diffusion of ruthenium along a Σ7 (321)[-111] symmetrical tilt grain boundary in face-centered cubic iridium by DFT (PBEsol) (remark: the same calculation in r2SCAN missed its lab check; not relaxed in its magnetic state) → activation energy in the easiest direction minus the bulk's -1.81 eV, activation energy in the easiest direction minus the bulk's, plus the segregation energy -1.84 eV
Cl diffusion along the Σ9 (114)[1-10] symmetric tilt grain boundary in fcc Rh by RPBE (remark: the same calculation in r2SCAN missed its lab check; may depend on the cell's width) → activation energy in the easiest direction minus the bulk's -0.90 eV, activation energy in the easiest direction minus the bulk's, plus the segregation energy -1.76 eV